Simulation summary

[LAK with a full core hole on r²SCAN geometries] amorphous InGaZnO4 with a low mass density of 4.75 g cm⁻³, O atom (neighbours Zn at 1.89 Å (which has 4 O), Zn at 2.01 Å (4 O), In at 2.07 Å (5 O)), defect-free, quenched sample 7, 1 eV broadening, energy scale calibrated to ZnO's measured peak (remark: such values missed their lab check; a learned potential made the glass): X-ray absorption onset E_onset at the O K edge (0.25 Mb criterion) = 531.03 eV, O K-edge absorption centroid position in the 528–548 eV window = 538.27 eV, E_peak (O K-edge XAS, peak 1 of 2) = 534.1 eV, O K-edge XAS peak position (peak 2 of 2) = 541.3 eV
[ωB97X-D3(BJ)] pre-reaction complex of the gas-phase ligand exchange Si(CH3)2(OCH3)2 + Al(CH3)3 → Si(CH3)3(OCH3) + Al(CH3O)(CH3)2, singlet: Al–O distance (bond formed in the reaction) = 2.01 Å, Mayer bond order (MBO) of the Al–O bond created during the reaction = 0.39
[RPBE] platinum at the coincidence interface of copper (111) with silicon-terminated 3C-SiC(111), one solute atom per 0.72 nm², matched at 13:9 surface cells, rotated by 13.9°, SiC strained by -1.4% and -1.4% (remark: the same calculation in r2SCAN missed its lab check; an idealized interface, with no sites tried inside the SiC; the conductor would break within itself first): change in ideal work of separation per segregant atom, Rice-Wang thermodynamic model, segregant on the Cu fracture surface (negative if embrittling) = 0.40 eV
[ωB97M-V/C-PCM//B3LYP-D4] Si-Cl bond cleavage in Si(SiH3)3-Cl (cluster model of halogen-etched Si) by aqueous OH⁻, 1 further explicit water, etchant at 1 mol/L, direct path with no adduct (remark: this method missed its lab check; no saddle was found, so a constrained structure stands in for it; with so few waters the separated reactants lie too high, so the etchant seems too reactive): ΔG‡ relative to separated reactants (Si-O forming, Si-Cl breaking, H transfer, 25 °C) = 29.2 kJ/mol
[DD-RSH-CAM] HZO (HfZrO4) (#4), K in an interstitial position, an ordered alloy (remark: a lower state may be missing; the carriers may be the host's own; a further charge may be stable; this method missed its lab check): highest stable charge q = 1 e, minimum stable charge state = 0.00 e
[optB88-vdW//rev-vdW-DF2] reaction Ni(acac)2* → Ni(acac)* + acac* on Ni/Si-terminated NiSi(111) precovered with 2.6 N(CH3)2 per nm², 1.54 nm² cell, acac: acetylacetonate (remark: the same calculation in rev-vdW-DF2 missed its lab check on clean surfaces' barriers; the layer rearranges into a higher form than its reference, and a lower one may exist; a lower path may have been missed; any barrier to entering the layer is left out; DFT didn't follow the whole path): energy of the activated complex relative to the reactant in the gas phase = -1.34 eV
[r2SCAN] GaN (wurtzite), Gd content 33.3% of cation sites, (0001) film at -1% biaxial strain, one quasi-random Ga32Gd16N48 cell, lowest unconstrained path found for polarization reversal in 48 formula units (remark: not checked against measurements; may be too low): energy barrier to polarisation reversal, ΔE_b = 45.6 meV per formula unit
[LAK on r²SCAN geometries] a-InGaZnO (In:Ga:Zn = 3:1:1), In atom (bonded to 6 O; 3.89 Å from the defect) at interstitial H (charge +1; as a hydroxyl; nearest metals In at 2.3 Å, In at 2.6 Å, In at 2.7 Å, In at 2.9 Å and In at 3.3 Å) (remark: such values missed their lab check, which had only other elements; a learned potential made the glass; includes a lasting rearrangement of the glass): ¹¹⁵In NMR quadrupolar coupling parameter C_Q = -221 MHz